DFT results

crystal	symmetry	system	functional	remark	dipolar ⁹³Nb hyperfine coupling T (A∥ = A$_{iso}$ + 2T) [MHz]
monoclinic ZrO2	P21/c	F on O's site next to Nb on Zr's site, charge 0, spin 1, on the O site with 3 Zr at a mean 2.09 Å, about C1 symmetry, nucleus: Nb with 6 O at 2.09 to 2.28 Å and 1 F at 2.22 Å, part of the defect and with the most spin	DD-PBE0 on HSE06 geometries	transition-metal guests' couplings missed their lab check; the orbital term is left out, and may be large	-25.4